DFT results

r2SCAN gives an extra Rh atom in amorphous SiOₓ with x = 1.5 (charge +1, Fermi level at mid-gap, mean over cells' lowest sites) (remark: not checked against measurements; the glass is a bond-switching model; the glass settled further in some cells) a heat of solution relative to bulk Rh of 1.79 eV and a dissolution energy with respect to a free Rh atom of -3.62 eV.
r2SCAN predicts that a La-for-Ta substitution in trigonal CTa2 (P-3m1, trigonal) (chemical potentials bounded by the elemental phases or spontaneous vacancy formation, competing compounds not considered) (remark: not checked against measurements) has a heat of solution of bulk lanthanum at the Ta-rich limit of 4.81 eV and a heat of solution of bulk lanthanum at the C-rich limit of 3.71 eV.
r2SCAN predicts that an extra W atom in amorphous HfAl2O5 (charge +5, Fermi level at mid-gap, mean over cells' lowest sites) (remark: not checked against measurements; a learned potential made the glass) has a heat of solution relative to bulk W of 3.36 eV and a dissolution energy with respect to a free W atom of -4.56 eV.
PBEsol on r²SCAN geometries gives an extra Au atom in amorphous La2O3 (charge +3, Fermi level at mid-gap, mean over cells' lowest sites) (remark: not checked against measurements; a learned potential made the glass; the glass settled further in some cells) a heat of solution relative to bulk Au of 3.28 eV and a dissolution energy with respect to a free Au atom of -0.45 eV.
optB86b-vdW on r²SCAN geometries gives a Cu-for-Si substitution in hexagonal Pd2Si (P-62m, hexagonal) (lowest-energy inequivalent site, rich limits bounded by the elemental phases or spontaneous vacancy formation, competing compounds not considered) (remark: not checked against measurements) a heat of solution of bulk copper at the Pd-rich limit of -0.34 eV and a heat of solution of bulk copper at the Si-rich limit of 1.68 eV.
r2SCAN predicts that an In-for-N substitution in hexagonal NNb (P-6m2, hexagonal) (remark: not checked against measurements) has a solution energy of In relative to bulk In and N2 of 12.65 eV.
optB86b-vdW on r²SCAN geometries predicts that interstitial Nb in cubic NTi (Fm-3m, cubic) (remark: not checked against measurements; it pushes an atom of Ti off its site) has a heat of solution of Nb from bulk niobium of 9.88 eV.
RPBE on r²SCAN geometries gives a Hf-for-Ti substitution in hexagonal Si3Ti5 (P63/mcm, hexagonal) (lowest-energy inequivalent site, rich limits bounded by the elemental phases or spontaneous vacancy formation, competing compounds not considered) (remark: not checked against measurements) a heat of solution of bulk hafnium at the Ti-rich limit of -0.07 eV and a heat of solution of bulk hafnium at the Si-rich limit of -1.27 eV.
PBEsol on r²SCAN geometries predicts that La on Zr's site in ZrB2 (P6/mmm) (remark: not checked against measurements; may not be converged with the cell's size) has a solution energy of La relative to bulk La and bulk Zr of 4.26 eV.
PBEsol on r²SCAN geometries gives a Li-for-Si substitution in cubic NiSi2 (Fm-3m, cubic) (chemical potentials bounded by the elemental phases or spontaneous vacancy formation, competing compounds not considered) (remark: not checked against measurements; may not be converged with the cell's size) a heat of solution of bulk lithium at the Ni-rich limit of -1.44 eV and a heat of solution of bulk lithium at the Si-rich limit of -0.76 eV.
r2SCAN gives an extra Ni atom in amorphous SiO2 of ordinary density, built by bond switching (charge 0, mean over cells' lowest sites) (remark: not checked against measurements; the glass is a bond-switching model) a heat of solution relative to bulk Ni of 2.87 eV and a dissolution energy with respect to a free Ni atom of -1.72 eV.
RPBE on r²SCAN geometries predicts that interstitial Ta in orthorhombic MoN (Pnma, orthorhombic) (remark: not checked against measurements; the perfect host can distort, which makes this less sure; it pushes an atom of Mo off its site) has a heat of solution of Ta from bulk tantalum of 6.56 eV.
r2SCAN predicts that a Ru-for-Al substitution in cubic AlRh (Pm-3m, cubic) (remark: not checked against measurements) has a solution energy of Ru relative to bulk Ru and bulk Al of 3.68 eV.
r2SCAN gives interstitial Ge in hexagonal CMo (P-6m2, hexagonal) (remark: not checked against measurements; it pushes an atom of C off its site) a heat of solution of Ge from bulk germanium of 7.19 eV.
r²SCAN+rVV10 on r²SCAN geometries predicts that an extra Ti atom in FSG dielectric (SiOF) (7% F) (charge state q = +2, electron chemical potential at midgap, average over the cells' most stable sites) (remark: not checked against measurements; the glass is a bond-switching model) has a heat of solution relative to bulk Ti of 1.24 eV and a dissolution energy with respect to a free Ti atom of -3.63 eV.
r²SCAN+rVV10 on r²SCAN geometries predicts that an added Ni atom in a-MgSiO3 (charge state q = +1, electron chemical potential at midgap, average over the cells' most stable sites) (remark: not checked against measurements; a learned potential made the glass; the glass settled further in some cells) has a heat of solution relative to bulk Ni of 1.20 eV and a dissolution energy with respect to a free Ni atom of -3.64 eV.
RPBE on r²SCAN geometries predicts that an added Zr atom in a-Ta40W35Si25 (relaxed from the largest voids, site-averaged) (remark: not checked against measurements; a learned potential made the glass; the glass settled further at some sites) has a heat of solution relative to bulk Zr of 1.26 eV.
r²SCAN on r²SCAN+rVV10 geometries gives one Kr atom in La2Si2O7 in non-crystalline form (min.-energy site, 1 cell, d(center–nearest atom) = 2.49 Å in pristine glass, min. contact d(Kr···O) = 2.70 Å) (remark: not checked against measurements; a learned potential made the glass) an E(host + dissolved gas) − E(host) − E(free gas) of 1.46 eV.
PBEsol on r²SCAN geometries predicts that an Ag-for-Al substitution in cubic AlSc (Pm-3m, cubic) (remark: not checked against measurements) has a solution energy of Ag relative to bulk Ag and bulk Al of 0.38 eV.
PBEsol on rescaled RPBE geometries predicts that interstitial F in Co (P63/mmc) (ferromagnetic, most stable site, F taken from HF with release of H2) (remark: not checked against measurements) has a solution energy E_sol excluding zero-point energy of 4.64 eV and an E_sol incl. RPBE ZPE of 4.59 eV.
optB86b-vdW on r²SCAN geometries predicts that a Sc-for-Ta substitution in cubic CTa (Fm-3m, cubic) (chemical potentials bounded by the elemental phases or spontaneous vacancy formation, competing compounds not considered) (remark: not checked against measurements) has a heat of solution of bulk scandium at the Ta-rich limit of -1.93 eV and a heat of solution of bulk scandium at the C-rich limit of -2.52 eV.
r²SCAN+rVV10 on r²SCAN geometries predicts that a single Ir impurity atom in H-free SiOC glass with 9% C (charge state q = +3, electron chemical potential at midgap, average over the cells' most stable sites) (remark: not checked against measurements; the glass is a bond-switching model) has a heat of solution relative to bulk Ir of 8.48 eV and a dissolution energy with respect to a free Ir atom of 0.90 eV.
RPBE on r²SCAN geometries predicts that interstitial Au in Ti2CN (I41/amd) (an ordered alloy) (remark: not checked against measurements; it pushes an atom of C off its site) has a heat of solution of Au from bulk gold of 9.75 eV.
RPBE on r²SCAN geometries gives Hf on Nb's site in NbSi2 (P6222) (rich limits set by the pure elements or spontaneous vacancies, ignoring other compounds) (remark: not checked against measurements) a heat of solution of bulk hafnium at the Nb-rich limit of 0.23 eV and a heat of solution of bulk hafnium at the Si-rich limit of -1.35 eV.
optB86b-vdW on r²SCAN geometries gives an Os-for-N substitution in hexagonal NV (P-6m2, hexagonal) (remark: not checked against measurements) a solution energy of Os relative to bulk Os and N2 of 10.97 eV.
RPBE on r²SCAN geometries predicts that amorphous W4N with one added V atom (relaxed from the largest voids, site-averaged) (remark: not checked against measurements; a learned potential made the glass) has a heat of solution relative to bulk V of 0.11 eV.
r²SCAN+rVV10 predicts that one HF molecule in amorphous GeS2 (at one cell's lowest site, centred 3.04 Å from the nearest atom of the undisturbed glass, closest contacts H to S 2.14 Å and H to Ge 3.05 Å) (remark: not checked against measurements; a learned potential made the glass) has an E(host + dissolved gas) − E(host) − E(free gas) of -0.46 eV and a ZPE correction to E_sol of 0.05 eV.
optB86b-vdW on r²SCAN geometries predicts that interstitial V in W2N (I41/amd) (remark: not checked against measurements; the host's order may not be its lowest) has a heat of solution of V from bulk vanadium of 5.73 eV.
PBEsol on r²SCAN geometries gives a Ca-for-Al substitution in cubic AlNi (Pm-3m, cubic) (remark: not checked against measurements) a solution energy of Ca relative to bulk Ca and bulk Al of 2.66 eV.
PBEsol on r²SCAN geometries predicts that a Sn-for-Al substitution in trigonal Al3Ni2 (P-3m1, trigonal) (energetically preferred site among the inequivalent ones) (remark: not checked against measurements) has a solution energy of Sn relative to bulk Sn and bulk Al of 0.61 eV.
optB86b-vdW on r²SCAN geometries predicts that a Ca-for-Si substitution in cubic Mo3Si (Pm-3n, cubic) (remark: not checked against measurements) has a solution energy of Ca relative to bulk Ca and bulk Si of 4.79 eV.
r2SCAN gives Ca on Al's site in CuAl2 (I4/mcm) (remark: not checked against measurements) a solution energy of Ca relative to bulk Ca and bulk Al of 0.20 eV.